Simulation summary

Q: What does PBEsol give for a neutral tin vacancy defect (Vac_Sn) in tetragonal Sn₂Mn₂Ba (space group I4/mmm) (supercell of 25 atoms)?
A: The mean radial shift ⟨Δr⟩ of the defect's first neighbours (negative if inward) is -0.757 Å and the largest displacement magnitude among host-lattice atoms is 1.196 Å.

Q: What does vdW-DF give for the monoclinic VNbO₅ (010) surface (space group P2₁/m) (5.5 Å thick)?
A: The conduction band minimum below the vacuum level is 4.80 eV.

Task: estimate the PBEsol result for the rhombohedral ordered Hf₁.₅Zr₀.₅CN (112̄0) surface (space group R3m) (4.8 Å thick).
Answer: calculated E_gap 0.00 eV

Task: estimate the HSE06 result for the orthorhombic PdRhHf₄ (100) surface (space group Cmmm) (9.2 Å thick) (remark: doubtful: it includes the strain energy of another functional's geometry).
Answer: surface energy 1.89 J/m²